DFT results

We ran HSE06-D3(BJ)//r²SCAN+rVV10 on the etch step *TiF2 + HF(g) → *TiF2-F + H (on 1 O) (HF splitting its H-F bond; once the site has reacted with 2 HF) on clean (101) surface of anatase TiO₂ (in-plane supercell area: 1.16 nm2) (remark: not checked against measurements) and found that its pre-reaction adsorption energy, negative for a bound state is -0.61 eV and its energy of the product relative to the separated reactants is -0.28 eV. When the etch step (*O)3Si(OH) + HCl(g) → (*O)3SiCl + H2O(g) (HCl replacing OH) on amorphous SiO₂ surface with 1.4 free OH/nm² (Si center with Si-O distances of 1.62, 1.64, 1.64 and 1.66 Å before reaction, 1.62 Å bond cleaved, 1.45 nm² simulation cell) is calculated with r²SCAN+rVV10 (remark: not checked against measurements; one patch of a glass that a learned potential made; one site of one small amorphous model; the surface is metastable, as it has a lower form), the pre-reaction adsorption energy (negative = favorable) is -0.39 eV. When the reaction N-H* + HfCl4 → N-HfCl3* + HCl (first ligand exchange) on Si(100)-(2×1) with each dimer carrying NH₂ on one atom and H on the other, NH₂ always on the same side of the row (1.18 nm² simulation cell) is calculated with r²SCAN+rVV10 (remark: not checked against measurements), the adsorption energy prior to reaction, negative for binding is -1.81 eV, the reaction energy with both reactants and products at infinite separation is 0.48 eV, the energy change from the separated reactants to the separated products, at the energetically preferred site found is -0.05 eV, the product-complex energy relative to the separated reactants (products adsorbed, not yet desorbed) is -0.65 eV and the ΔE_des of the gaseous product is 1.13 eV. When the ligand transfer F* + NbCl5 → Cl* + NbFCl4, which hands Cl to a top Ga atom (originally bonded to 3 F and 2 O) on β-Ga₂O₃(010) slab with a fluorinated surface holding 11.6 F per nm² (in-plane supercell area: 1.37 nm2) is calculated with ωB97M-V//r²SCAN+rVV10 (remark: not checked against measurements; the surface is metastable, as it has a lower form), the pre-reaction adsorption energy, negative for a bound state is -2.01 eV and the final-state energy before desorption, relative to the separated reactants is -1.65 eV.